Rb4Br2IClF4 in Amm2, on the lattice of Cs4Br2IClF4 by DFT (r2SCAN) (remark: without LO-TO splitting) => top optical phonon 343 cm-1
K5PS in No. 123 by DFT (r2SCAN) => volume 32.1 Å³/atom